amorphous mixed oxide of indium, gallium and zinc in the atomic proportions 3:2:1, O atom (bonded to 3 In and 1 Zn at 1.93 to 2.30 Å), sample 1, generated by quenching, no defect introduced by r2SCAN meta-GGA (remark: such values missed their lab check; a learned potential made the glass; the sign means little, as η is near 1) => quadrupole coupling C_Q of ¹⁷O -2.08 MHz, field-gradient asymmetry η 0.95
tetragonal WSi2 (tungsten disilicide) in No. 139, Cu replacing W at a stacking fault with (110) fault plane, 1/4[1-11] translation across the fault plane by PBEsol on r2SCAN geometries (remark: not checked against measurements) => segregation energy (on the site nearest the fault plane, negative if bound) 0.448 eV, segregation energy (on the lowest site near the fault, negative if bound) -0.289 eV
amorphous HfO2 film surface with an areal OH density of 6.7/nm², reaction C4H10O3P* + H2O → BuPO3H2 + OH* at a full inhibitor layer of butylphosphonic acid (bound by BuPO3H2 + OH* → PC4H10O3* + H2O; 3.3 per nm²), in-plane cell area 1.19 nm² by rev-vdW-DF2//r2SCAN+rVV10 (remark: r2SCAN+rVV10 missed its lab check on layers' densities and losses; includes a rearrangement of the surface; one patch of a glass that a learned potential made; the saddle may be that of another motion) => activation barrier (from the adsorbed state) 0.87 eV
clean Cu(111), bis(ethylcyclopentadienyl)ruthenium adsorbed on a full inhibitor layer of acetic acid (bound by AcOH → C2H3O2* + ½ H2; 6.7 per nm²), 1.48 nm² supercell, gas pressure 10 Pa by transition-state theory on rev-vdW-DF2//r2SCAN+rVV10 (remark: not checked against measurements; with estimated vibrations) => log10 of the equilibrium fractional coverage by the intact molecule, ignoring reactions (250 °C) -11.4
gas-phase reaction Al(CH3CH(CH2)CH3)Cl2 → AlHCl2 + CH3C(CH2)CH3 by rev-vdW-DF2//PBE0-D3(BJ) (remark: the same calculation in ωB97M-V missed its lab check on main-group barriers; the saddle lies below the separated products) => activation enthalpy at 298 K (one step) 100.4 kJ/mol
gaseous Mg(NMe2)(OH)⁺, doublet, cation of: (dimethylamido)(hydroxo)magnesium by ωB97X-D3(BJ) (remark: a structure keeps a stray imaginary mode) => Hirshfeld charge on the Mg atom 0.92 e, Hirshfeld charge on the dimethylamido ligand 0.42 e, Hirshfeld charge on the hydroxo ligand -0.34 e, Hirshfeld spin population on the Mg atom 0.03, Hirshfeld spin population on the dimethylamido ligand 0.97, Hirshfeld spin population on the hydroxo ligand 0.00
an interstitial N2 molecule in amorphous In-Ga oxide (In:Ga = 1:2), at a site beside a void where it rests at charge 0 as an N2 molecule, with N bonded to no metal, and N bonded to no metal, Fermi level at the conduction band minimum, against N2 gas by DD-PBE0 (remark: a learned potential made the glass; not checked against measurements; without dispersion; one site in one model; includes a lasting rearrangement of the glass) => formation energy (charge 0) 1.92 eV
the gas-phase dissociative ionization e⁻ + MoCpF → MoF + Cp⁺ + 2 e⁻ by r2SCAN-D4//ωB97X-D3(BJ) (remark: not checked against measurements) => thermochemical threshold energy at 0 K 11.94 eV
clean W(110), C atom (bonded to 2 H and 2 C; C-C 1.52 to 1.53 Å) of intact adsorbed HexSH, surface coverage 0.88 nm⁻² by r2SCAN on r2SCAN+rVV10 geometries (remark: at best metastable, as a reacted form is lower) => Bader charge of C (ground state) 0.04 e
reaction PtOBr(g) + e⁻ → PtBr⁻(g) + O(g) by r2SCAN-D4//ωB97X-D3(BJ) (remark: not checked against measurements; includes a large, rough spin-orbit shift; a ground state's spin is unsure) => thermochemical threshold energy at 0 K 2.32 eV
α-cristobalite SiO2(101) slab with single (Q3) silanols at a coverage of 4.9 nm⁻², Cl atom (in C2H6ClSi; bonded to Si; accepting 2 H bonds from O) of the adsorbed product of the step O-H* + SiMe3Cl → O-SiMe2Cl* + CH4, surface coverage 0.61 nm⁻² by r2SCAN ΔSCF on r2SCAN+rVV10 geometries (remark: not checked against measurements; the product may have lower forms) => core-level Cl 2p3/2 binding-energy shift (relative to Cl bonded to Si in gaseous SiMe3Cl) 0.57 eV, initial-state part of the Cl 2p3/2 shift (relative to Cl bonded to Si in gaseous SiMe3Cl) 1.27 eV, final-state (screening) part of the Cl 2p3/2 shift (relative to Cl bonded to Si in gaseous SiMe3Cl) -0.70 eV
W3Ni2N in P4132, r2SCAN structure by LAK + Boltzmann transport with a constant mean free path (remark: the same calculation in r2SCAN missed its lab check) => apparent carrier density from the size of the mean Hall coefficient at 295 K 1.93 ×10²² cm⁻³, Hall mobility at 295 K per nm of mean free path 0.807 cm²/(V s)